When CH₄/Ru(0001) is calculated with r2SCAN+rVV10//rev-vdW-DF2 (remark: the same calculation in rev-vdW-DF2 missed its lab check on binding energies), the harmonic free energy of adsorption at 10 Pa (200 °C) is 0.61 eV, the harmonic free energy of adsorption at 10 Pa (300 °C) is 0.76 eV and the harmonic free energy of adsorption at 10 Pa (400 °C) is 0.91 eV.

We ran RPBE//rev-vdW-DF2 on AlH2Cp adsorbed on Al-terminated Al3Ta(110) (remark: the same calculation in rev-vdW-DF2 missed its lab check on binding energies) and found that its harmonic free energy of adsorption at 10 Pa (200 °C) is -0.15 eV, its harmonic free energy of adsorption at 10 Pa (300 °C) is 0.14 eV and its harmonic free energy of adsorption at 10 Pa (400 °C) is 0.42 eV.

When MoOCl4 adsorbed on Mo(110) is calculated with r2SCAN+rVV10//rev-vdW-DF2 (remark: the same calculation in rev-vdW-DF2 missed its lab check on binding energies; some starts fell apart, so it may be short-lived), the harmonic free energy of adsorption at 10 Pa (200 °C) is -5.44 eV, the harmonic free energy of adsorption at 10 Pa (300 °C) is -5.17 eV and the harmonic free energy of adsorption at 10 Pa (400 °C) is -4.90 eV.

We ran optB88-vdW//rev-vdW-DF2 on AlCl2I adsorbed on Al/Ni-terminated NiAl(110) (remark: the same calculation in rev-vdW-DF2 missed its lab check on binding energies; a pose with a barely broken bond is lower; some starts fell apart, so it may be short-lived) and found that its harmonic free energy of adsorption at 10 Pa (200 °C) is -0.53 eV, its harmonic free energy of adsorption at 10 Pa (300 °C) is -0.28 eV and its harmonic free energy of adsorption at 10 Pa (400 °C) is -0.02 eV.

We ran rev-vdW-DF2 on C₂H₆ adsorbed on tetragonal MoSi₂(110) with mixed Mo/Si termination (remark: this method missed its lab check on binding energies) and found that its harmonic free energy of adsorption at 10 Pa (200 °C) is 0.65 eV, its harmonic free energy of adsorption at 10 Pa (300 °C) is 0.86 eV and its harmonic free energy of adsorption at 10 Pa (400 °C) is 1.06 eV.

When Si₂Cl₆ on Ni-terminated δ-Ni₂Si(100), indexed with b < a < c is calculated with r2SCAN+rVV10//rev-vdW-DF2 (remark: the same calculation in rev-vdW-DF2 missed its lab check on binding energies), the harmonic free energy of adsorption at 10 Pa (200 °C) is 0.01 eV, the harmonic free energy of adsorption at 10 Pa (300 °C) is 0.28 eV and the harmonic free energy of adsorption at 10 Pa (400 °C) is 0.55 eV.

When Ir(CH2CHCH2)(CO)3 adsorbed on Si-terminated IrSi(011) (axes b < a < c) is calculated with optB88-vdW//rev-vdW-DF2 (remark: the same calculation in rev-vdW-DF2 missed its lab check on binding energies), the harmonic free energy of adsorption at 10 Pa (200 °C) is -1.17 eV, the harmonic free energy of adsorption at 10 Pa (300 °C) is -0.83 eV and the harmonic free energy of adsorption at 10 Pa (400 °C) is -0.50 eV.

We ran r2SCAN+rVV10//rev-vdW-DF2 on CH₃CHCH₂/W(110) (remark: the same calculation in rev-vdW-DF2 missed its lab check on binding energies) and found that its harmonic free energy of adsorption at 10 Pa (200 °C) is -0.91 eV, its harmonic free energy of adsorption at 10 Pa (300 °C) is -0.64 eV and its harmonic free energy of adsorption at 10 Pa (400 °C) is -0.36 eV.

We ran optB88-vdW//rev-vdW-DF2 on CH₂CHOH/Ir(111) (remark: the same calculation in rev-vdW-DF2 missed its lab check on binding energies) and found that its harmonic free energy of adsorption at 10 Pa (200 °C) is -0.07 eV, its harmonic free energy of adsorption at 10 Pa (300 °C) is 0.22 eV and its harmonic free energy of adsorption at 10 Pa (400 °C) is 0.50 eV.

When Al(Me-amd)(CH3)2 adsorbed on Al/Sc-terminated Al3Sc(111) (Me-amd: N,N'-dimethylacetamidinate) is calculated with optB88-vdW//rev-vdW-DF2 (remark: the same calculation in rev-vdW-DF2 missed its lab check on binding energies), the harmonic free energy of adsorption at 10 Pa (200 °C) is 0.27 eV, the harmonic free energy of adsorption at 10 Pa (300 °C) is 0.61 eV and the harmonic free energy of adsorption at 10 Pa (400 °C) is 0.95 eV.

When CO₂(ads) on Si-terminated WSi₂(112), tetragonal phase is calculated with rev-vdW-DF2 (remark: this method missed its lab check on binding energies), the harmonic free energy of adsorption at 10 Pa (200 °C) is 0.22 eV, the harmonic free energy of adsorption at 10 Pa (300 °C) is 0.47 eV and the harmonic free energy of adsorption at 10 Pa (400 °C) is 0.72 eV.

We ran r2SCAN+rVV10//rev-vdW-DF2 on Cu(P(CH3)3)(acac) adsorbed on Al-terminated θ-CuAl2(001) (acac: acetylacetonate) (remark: the same calculation in rev-vdW-DF2 missed its lab check on binding energies; a bond is so stretched that an adsorbate may be little more than its pieces) and found that its harmonic free energy of adsorption at 10 Pa (200 °C) is -2.37 eV, its harmonic free energy of adsorption at 10 Pa (300 °C) is -2.04 eV and its harmonic free energy of adsorption at 10 Pa (400 °C) is -1.71 eV.

When cyclo[CH2CH2CH2CHCH] adsorbed on Si/Ti-terminated Ti5Si3(0001) is calculated with optB88-vdW//rev-vdW-DF2 (remark: the same calculation in rev-vdW-DF2 missed its lab check on binding energies; the program warned about an electronic state), the harmonic free energy of adsorption at 10 Pa (200 °C) is -0.61 eV, the harmonic free energy of adsorption at 10 Pa (300 °C) is -0.33 eV and the harmonic free energy of adsorption at 10 Pa (400 °C) is -0.05 eV.

When C6H6 adsorbed on Si-terminated Mo3Si(110) is calculated with r2SCAN+rVV10//rev-vdW-DF2 (remark: the same calculation in rev-vdW-DF2 missed its lab check on binding energies), the harmonic free energy of adsorption at 10 Pa (200 °C) is 0.53 eV, the harmonic free energy of adsorption at 10 Pa (300 °C) is 0.75 eV and the harmonic free energy of adsorption at 10 Pa (400 °C) is 0.96 eV.

When PtO₂/Pt(111) is calculated with RPBE//rev-vdW-DF2 (remark: the same calculation in rev-vdW-DF2 missed its lab check on binding energies), the harmonic free energy of adsorption at 10 Pa (200 °C) is -0.44 eV, the harmonic free energy of adsorption at 10 Pa (300 °C) is -0.18 eV and the harmonic free energy of adsorption at 10 Pa (400 °C) is 0.09 eV.

When atomic Cl adsorbed on Ni/Si-terminated NiSi(111) is calculated with RPBE//rev-vdW-DF2 (remark: the same calculation in rev-vdW-DF2 missed its lab check on binding energies), the harmonic free energy of adsorption at 10 Pa (200 °C) is -2.46 eV, the harmonic free energy of adsorption at 10 Pa (300 °C) is -2.26 eV and the harmonic free energy of adsorption at 10 Pa (400 °C) is -2.06 eV.

We ran r2SCAN+rVV10//rev-vdW-DF2 on CH₂NH adsorbed on the Al-terminated RuAl(100) surface (remark: the same calculation in rev-vdW-DF2 missed its lab check on binding energies) and found that its harmonic free energy of adsorption at 10 Pa (200 °C) is -0.38 eV, its harmonic free energy of adsorption at 10 Pa (300 °C) is -0.11 eV and its harmonic free energy of adsorption at 10 Pa (400 °C) is 0.16 eV.

When Al(CH₃)₂F/Rh(111) is calculated with optB88-vdW//rev-vdW-DF2 (remark: the same calculation in rev-vdW-DF2 missed its lab check on binding energies; some starts fell apart, so it may be short-lived), the harmonic free energy of adsorption at 10 Pa (200 °C) is -0.54 eV, the harmonic free energy of adsorption at 10 Pa (300 °C) is -0.27 eV and the harmonic free energy of adsorption at 10 Pa (400 °C) is -0.01 eV.

We ran RPBE//rev-vdW-DF2 on CHCCHCO adsorbed on Co(0001) (remark: the same calculation in rev-vdW-DF2 missed its lab check on binding energies) and found that its harmonic free energy of adsorption at 10 Pa (200 °C) is -0.77 eV, its harmonic free energy of adsorption at 10 Pa (300 °C) is -0.45 eV and its harmonic free energy of adsorption at 10 Pa (400 °C) is -0.14 eV.

We ran RPBE//rev-vdW-DF2 on surface-bound SiI₂ on silicon-terminated C54-TiSi₂(111) (remark: the same calculation in rev-vdW-DF2 missed its lab check on binding energies; some starts fell apart, so it may be short-lived) and found that its harmonic free energy of adsorption at 10 Pa (200 °C) is 0.02 eV, its harmonic free energy of adsorption at 10 Pa (300 °C) is 0.29 eV and its harmonic free energy of adsorption at 10 Pa (400 °C) is 0.55 eV.

When Al(CH3CH(CH2)CH3)Cl2 adsorbed on Al-terminated Al3Ti(110) is calculated with r2SCAN+rVV10//rev-vdW-DF2 (remark: the same calculation in rev-vdW-DF2 missed its lab check on binding energies), the harmonic free energy of adsorption at 10 Pa (200 °C) is -0.61 eV, the harmonic free energy of adsorption at 10 Pa (300 °C) is -0.33 eV and the harmonic free energy of adsorption at 10 Pa (400 °C) is -0.05 eV.

We ran r2SCAN+rVV10//rev-vdW-DF2 on HCHO adsorbed on the Al/Co-terminated CoAl(110) surface (remark: the same calculation in rev-vdW-DF2 missed its lab check on binding energies; the slab's lower magnetic state isn't used) and found that its harmonic free energy of adsorption at 10 Pa (200 °C) is -0.81 eV, its harmonic free energy of adsorption at 10 Pa (300 °C) is -0.54 eV and its harmonic free energy of adsorption at 10 Pa (400 °C) is -0.27 eV.

When cyclo[C(CH₂CH₃)CH₂CH₂CH₂CH] adsorbate on the Si-terminated (111) surface of CoSi₂ is calculated with r2SCAN+rVV10//rev-vdW-DF2 (remark: the same calculation in rev-vdW-DF2 missed its lab check on binding energies), the harmonic free energy of adsorption at 10 Pa (200 °C) is 0.51 eV, the harmonic free energy of adsorption at 10 Pa (300 °C) is 0.77 eV and the harmonic free energy of adsorption at 10 Pa (400 °C) is 1.02 eV.

When H₂ adsorption on Ru/Si-terminated CsCl-type RuSi(110) is calculated with optB88-vdW//rev-vdW-DF2 (remark: the same calculation in rev-vdW-DF2 missed its lab check on binding energies), the harmonic free energy of adsorption at 10 Pa (200 °C) is 0.72 eV, the harmonic free energy of adsorption at 10 Pa (300 °C) is 0.92 eV and the harmonic free energy of adsorption at 10 Pa (400 °C) is 1.12 eV.

We ran rev-vdW-DF2 on EtCpH/Ni(111) (EtCpH: 1-ethylcyclopentadiene) (remark: this method missed its lab check on binding energies) and found that its harmonic free energy of adsorption at 10 Pa (200 °C) is -0.43 eV, its harmonic free energy of adsorption at 10 Pa (300 °C) is -0.14 eV and its harmonic free energy of adsorption at 10 Pa (400 °C) is 0.15 eV.

When adsorbed AlCl₂F on the Al-terminated γ-TiAl(110) surface is calculated with rev-vdW-DF2 (remark: this method missed its lab check on binding energies), the harmonic free energy of adsorption at 10 Pa (200 °C) is -0.81 eV, the harmonic free energy of adsorption at 10 Pa (300 °C) is -0.54 eV and the harmonic free energy of adsorption at 10 Pa (400 °C) is -0.29 eV.

We ran optB88-vdW//rev-vdW-DF2 on CpH adsorbed on N-terminated ε-TaN(10-11) (remark: the same calculation in rev-vdW-DF2 missed its lab check on binding energies) and found that its harmonic free energy of adsorption at 10 Pa (200 °C) is -1.25 eV, its harmonic free energy of adsorption at 10 Pa (300 °C) is -0.95 eV and its harmonic free energy of adsorption at 10 Pa (400 °C) is -0.67 eV.

We ran r2SCAN+rVV10//rev-vdW-DF2 on CH₃CH(CH₃)NCCHNC(CH₃)CH₃ adsorbed on the Co/Si-terminated CoSi(100) surface (remark: the same calculation in rev-vdW-DF2 missed its lab check on binding energies; the slab's lower magnetic state isn't used) and found that its harmonic free energy of adsorption at 10 Pa (200 °C) is -2.34 eV, its harmonic free energy of adsorption at 10 Pa (300 °C) is -1.98 eV and its harmonic free energy of adsorption at 10 Pa (400 °C) is -1.63 eV.

When Si-terminated PtSi(011) slab (axes b < a < c) carrying adsorbed C₂H₂ is calculated with optB88-vdW//rev-vdW-DF2 (remark: the same calculation in rev-vdW-DF2 missed its lab check on binding energies), the harmonic free energy of adsorption at 10 Pa (200 °C) is -0.99 eV, the harmonic free energy of adsorption at 10 Pa (300 °C) is -0.74 eV and the harmonic free energy of adsorption at 10 Pa (400 °C) is -0.49 eV.